DFT results

* α-cristobalite germanium dioxide in P41212, No. 92, Na substituting for Ge, 1 in 8: HSE theoretical widest gap near the Fermi level 3.480 eV, theoretical gap between filled and empty levels 3.480 eV, net spin moment of the cell 1 μB, largest spin moment on one atom 0.452 μB; vs expt.: undoped GeO2 (rutile, P42/mnm): band gap 4.68 eV
* vanadium disulfide in Cmce, No. 64, nanosheet, 4 layers: mBEEF net magnetic moment 0.33 μB/atom
* In5GaP3As3 in Cm, No. 8, neutral Ga antisite on the P site (site 1 of 3), 36-atom cell: AK13 theoretical widest gap near the Fermi level 0.748 eV, theoretical gap between filled and empty levels 0.000 eV
* zinc selenide in R3m, No. 160: HSE theoretical smallest direct gap 2.476 eV; vs expt.: ZnSe (F-43m): band gap 2.7 eV (p-type)
* Ge2SiC in R3m, No. 160, Ga substituting for Si (next to 3 C and 1 Si), 25% Ga: GGA-PBEsol density of states within about 0.4 eV of the Fermi level 0.186 states/eV per atom
* Mg2GaBiN4 in Pmc21, No. 26: GGA-PBEsol bulk modulus 124 GPa
* Cs2PtF4Cl2 in I4/mmm, No. 139, (100)-oriented surface, 3.5 Å film: r²SCAN ionization energy 6.75 eV
* Sc2Mn3Zn2Cd2 in Fmm2, No. 42: GGA-PBEsol density of states within about 0.4 eV of the Fermi level 0.787 states/eV per atom, energy of mixing from Sc2Mn3Zn4 and Sc2Mn3Cd4 in the Fmmm structure 1.187 meV/atom